Calculated properties

1. oxidation of the Ge-Si bond of Ge(OH)3-SiH3, a molecular model of SiGe, by CH₃C(O)OOH with HF in aqueous solution, 3 extra explicit H2O, preassociated etchant at 1 mol/L, multistep oxidation: ωB97M-V/SMD//B3LYP-D4 (remark: this method missed its lab check; the vibrations don't confirm a saddle) Gibbs energy of the eighth transition state relative to the separated reactants (H transfer, 25 °C) -1.6 kJ/mol